DFT results

Task: estimate the rev-vdW-DF2 result for the band of the rock of CH3 bonded to C (mixed with the rock of CH3 bonded to N; rock of CH2 bonded to C and N; the highest in wavenumber of 3 such; one mode per cell) at the reacting site after the step N-H* + Hf(NEtMe)4 → N-Hf(NEtMe)3* + HNEtMe on α-cristobalite SiO2(101) with 4.9 NH2 per nm² (1.6 nm² cell) (remark: not checked against measurements; one of several forms of this termination; the product may have lower forms).
Answer: IR intensity per cell from the dynamic dipole normal to the surface 12 km/mol